First-principles data

At the r2SCAN+rVV10 level, the reaction B-N + NH3 → B-NH2 + H-N of one molecule with one B-N bond in sp²-bonded a-BN (at one 1.51 Å bond picked for a low transition state and for a low product, with the attacked B bonded to 3 N, and the leaving N to 3 B at angles of 105° and 135° to the bond, before the molecule comes) (remark: the glass is a bond-switching model) shows a Bader charge of the attacked B of 2.28 e and a Bader charge of the leaving N of -2.23 e. According to r2SCAN + T-matrix and Boltzmann transport, a C-for-Be substitution (CBe) in α-beryllium oxide (charge -4, C relaxed off the site, like an interstitial beside a vacancy, no free-carrier scattering, 1e20 defects/cm³, averaged over directions) (remark: this method missed its lab check on dopants that give free carriers) has a lattice thermal conductivity at 300 K (with only the defect's mass change) of 343 W/(m K).